Computed values

orthorhombic Co2Ni3Si10 in No. 71 (+1.6% uniaxial strain along [010]) was studied in GGA-PBEsol, where its volume equals 12.7 Å³ per atom. monoclinic Hg3S2Te in No. 5 (P1 order with 27% unlike pairs) was studied in DFT-LDA, where its volume equals 23.8 Å³ per atom.